Simulation summary

With rev-vdW-DF2, we obtain for the elementary step HCOOH* → CHOH* + O* on EtCp-covered Mo(110) (2.3 EtCp nm⁻²) (slab cell with a surface area of 1.75 nm²) (remark: this method missed its lab check on clean surfaces' barriers; the clean surface's cell may differ in width) a TS energy shift, covered minus clean surface, gas-referenced of 0.46 eV. With optB88-vdW//rev-vdW-DF2, we obtain for Ni(CO)₄(ads) → Ni(CO)₃(ads) + CO(ads) on NiSi₂(111) (Si termination, I precoverage 5.2 nm⁻²) (slab cell with a surface area of 1.15 nm²) (remark: the same calculation in rev-vdW-DF2 missed its lab check on clean surfaces' barriers; only an estimate, as no saddle converged; it binds differently on the clean surface) a TS energy shift, covered minus clean surface, gas-referenced of 0.52 eV. With RPBE//rev-vdW-DF2, we obtain for CH₃CH₂I* → CH₂CH₂I* + H* on Ru(0001) precovered with 2.9 CH₂CHCH₂/nm² (slab cell with a surface area of 1.02 nm²) (remark: the clean surface's value is doubtful) a TS energy shift, covered minus clean surface, gas-referenced of 1.83 eV. With RPBE//rev-vdW-DF2, we obtain for Ni(iPr-amd)2* → Ni(CH₃CH(CH₂)NC(CH₃)NCH(CH₃)CH₃)(iPr-amd)* + H* on the mixed Al/Ni-terminated NiAl(110) surface bearing 2.4 CH₃ per nm² (1.64 nm² cell, iPr-amd: N,N'-diisopropylacetamidinate) (remark: the clean surface was searched harder than the layer; DFT didn't follow the whole path; it binds differently on the clean surface) a TS energy shift, covered minus clean surface, gas-referenced of 0.07 eV. Calculations on the SiH₂Cl₂* → SiHCl₂* + H* elementary reaction on Si-terminated IrSi ((011) facet, axes b < a < c) with an F precoverage of 10.2 per nm² (slab cell with a surface area of 1.57 nm²) with rev-vdW-DF2 (remark: this method missed its lab check on clean surfaces' barriers; the layer has a lower arrangement that the search missed; the surface itself rearranges; counts from the reactant's rearranged layer; the search may have missed a lower arrangement of the layer; may include a further rebuilding of the surface; it binds differently on the clean surface) yield a TS energy shift, covered minus clean surface, gas-referenced of 0.75 eV. Calculations on the dissociation of adsorbed IrF₆ into adsorbed IrF₅ and F on CH₃-precovered Al/Ir-terminated IrAl(110) (6.8 CH₃/nm²) (slab cell with a surface area of 1.02 nm²) with r2SCAN+rVV10//rev-vdW-DF2 (remark: the same calculation in rev-vdW-DF2 missed its lab check on clean surfaces' barriers; the saddle has no imaginary mode on a rigid slab; it binds differently on the clean surface) yield a TS energy shift, covered minus clean surface, gas-referenced of 0.27 eV. Calculations on SiHCl₃* → SiCl₃* + H* on Mo₃Si(110), Si-terminated, 3.0 CO nm⁻² precoverage (slab cell with a surface area of 1.35 nm²) with optB88-vdW//rev-vdW-DF2 (remark: the same calculation in rev-vdW-DF2 missed its lab check on clean surfaces' barriers; the clean surface's value is doubtful) yield a TS energy shift, covered minus clean surface, gas-referenced of 0.02 eV. Calculations on the reaction O2* → 2 O* on Rh(111) precovered with 1.9 (MeCp) per nm² (1.57 nm² cell) with rev-vdW-DF2 (remark: this method missed its lab check on clean surfaces' barriers; the clean surface's value is doubtful; the clean surface's cell may differ in width) yield a TS energy shift, covered minus clean surface, gas-referenced of -0.23 eV. With rev-vdW-DF2, we obtain for adsorbed Si₂H₆ → adsorbed SiH₃SiH₂ + adsorbed H on Ni/Si-terminated NiSi(111) bearing 1.9 Me-amd ligands per nm² (1.54 nm² cell, Me-amd: N,N'-dimethylacetamidinate) (remark: this method missed its lab check on clean surfaces' barriers; the layer rearranges into a higher form than its reference, and a lower one may exist; the search may have missed a lower arrangement of the layer; getting through the layer probably has a higher barrier; it binds differently on the clean surface; the clean surface's cell may differ in width; the clean surface's value is doubtful) a TS energy shift, covered minus clean surface, gas-referenced of 0.20 eV. With RPBE//rev-vdW-DF2, we obtain for Si₂H₆(ad) → 2 SiH₃(ad) on Si-terminated NbSi₂(101̄2), precovered with 13.7 Si per nm² (slab cell with a surface area of 1.53 nm²) (remark: the layer has a lower arrangement that the search missed; it binds differently on the clean surface; the clean surface's value is doubtful) a TS energy shift, covered minus clean surface, gas-referenced of 1.25 eV. Calculations on the reaction Si3H8* → SiH3SiH2SiH2* + H* on Si-terminated MnP-type RhSi(011) (axes b < a < c) precovered with 4.4 PF3 per nm² (slab cell with a surface area of 1.58 nm²) with r2SCAN+rVV10//rev-vdW-DF2 (remark: the same calculation in rev-vdW-DF2 missed its lab check on clean surfaces' barriers; the saddle has no imaginary mode on a rigid slab; the clean surface was searched harder than the layer; it binds differently on the clean surface; the top lies below the separated reactants or products) yield a TS energy shift, covered minus clean surface, gas-referenced of 0.84 eV. Calculations on the surface step H₂* → 2 H* over the Si-terminated (112) facet of the tetragonal polymorph of MoSi₂ carrying 8.1 Cl per nm² (slab cell with a surface area of 1.24 nm²) with optB88-vdW//rev-vdW-DF2 (remark: the same calculation in rev-vdW-DF2 missed its lab check on clean surfaces' barriers; the layer has a lower arrangement that the search missed; the surface itself rearranges; counts from the reactant's rearranged layer; may include a further rebuilding of the surface; DFT didn't follow the whole path; it binds differently on the clean surface) yield a TS energy shift, covered minus clean surface, gas-referenced of 0.15 eV. With RPBE//rev-vdW-DF2, we obtain for the reaction Ti(N(CH3)2)2Cl2* → Ti(N(CH3)2)Cl2* + N(CH3)2* on Al-terminated Al3Ti(110) precovered with 17.9 Ti per nm² (slab cell with a surface area of 1.4 nm²) (remark: the surface itself rearranges; the program warned about an electronic state) a TS energy shift, covered minus clean surface, gas-referenced of -3.40 eV. Calculations on the SiHCl₃* → SiCl₃* + H* step on Co/Si-terminated CoSi(100) carrying 0.6 preadsorbed 1,4-diisopropyl-1,4-diazabutadiene (iPr-dad) ligands per nm² (1.56 nm² cell, iPr-dad: 1,4-diisopropyl-1,4-diazabutadiene) with RPBE//rev-vdW-DF2 (remark: the clean surface's value is doubtful; the clean surface's cell may differ in width) yield a TS energy shift, covered minus clean surface, gas-referenced of -0.36 eV. With optB88-vdW//rev-vdW-DF2, we obtain for the reaction AlH3(N(CH3)3)* → AlH3* + N(CH3)3* on Al/Co-terminated CoAl(110) precovered with 3.3 CH2CHCH2 per nm² (slab cell with a surface area of 0.91 nm²) (remark: the same calculation in rev-vdW-DF2 missed its lab check on clean surfaces' barriers; the clean surface was searched harder than the layer; only an estimate, as no saddle converged) a TS energy shift, covered minus clean surface, gas-referenced of 0.31 eV. With rev-vdW-DF2, we obtain for the dissociation of SiHCl₃* into SiCl₃* and H* on the Si-terminated C54 TiSi₂(111) surface precovered with 13.2 F atoms/nm² (slab cell with a surface area of 1.36 nm²) (remark: this method missed its lab check on clean surfaces' barriers; the barrier may be too high, as the path starts above the reactants' lowest state; the surface itself rearranges; counts from the reactant's rearranged layer; the top may be too high, as its layer is in a higher form than the reactant's; the search may have missed a lower arrangement of the layer; may include a further rebuilding of the surface; the layer is metastable; the clean surface's value is doubtful) a TS energy shift, covered minus clean surface, gas-referenced of 2.22 eV. Calculations on the bond scission step CH₂CH* → C₂H₂* + H* on the Al/Rh-terminated (110) facet of RhAl decorated with Al adatoms at 15.8 nm⁻² (slab cell with a surface area of 1.01 nm²) with rev-vdW-DF2 (remark: this method missed its lab check on clean surfaces' barriers) yield a TS energy shift, covered minus clean surface, gas-referenced of 0.39 eV. With optB88-vdW//rev-vdW-DF2, we obtain for the elementary step SiH₃N(CH₃)₂* → N(CH₃)₂* + SiH₃* over the Si termination of TaSi₂(101̄2) covered by an additional 11.8 Si atoms per nm² (slab cell with a surface area of 1.53 nm²) (remark: the same calculation in rev-vdW-DF2 missed its lab check on clean surfaces' barriers; it binds differently on the clean surface) a TS energy shift, covered minus clean surface, gas-referenced of 0.62 eV. With rev-vdW-DF2, we obtain for the reaction Sc(Me-amd)Cp2* → ScCp2* + Me-amd* on Al/Sc-terminated Al3Sc(111) precovered with 6.9 H per nm² (2.03 nm² cell, Me-amd: N,N'-dimethylacetamidinate) (remark: this method missed its lab check on clean surfaces' barriers; the search may have missed a lower arrangement of the layer; only an estimate, as no saddle converged; the clean surface's value is doubtful; further bonds break past the saddle; it binds differently on the clean surface) a TS energy shift, covered minus clean surface, gas-referenced of 1.18 eV. With r2SCAN+rVV10//rev-vdW-DF2, we obtain for the reaction AlH₃(N(CH₃)₃)* → AlH₂(N(CH₃)₃)* + H* on an iridium (111) surface precovered with 6.8 Cl nm⁻² (slab cell with a surface area of 1.03 nm²) (remark: the same calculation in rev-vdW-DF2 missed its lab check on clean surfaces' barriers; the saddle has no imaginary mode on a rigid slab; the clean surface's value is doubtful) a TS energy shift, covered minus clean surface, gas-referenced of -0.08 eV. With rev-vdW-DF2, we obtain for the reaction SiCl* + H* → HCl* + Si* on Ni-terminated δ-Ni2Si(100) (axes b < a < c) precovered with 15.3 Si per nm² (1.05 nm² cell) (remark: this method missed its lab check on clean surfaces' barriers; the barrier may be too high, as the path starts above the reactants' lowest state; it binds differently on the clean surface) a TS energy shift, covered minus clean surface, gas-referenced of 1.02 eV.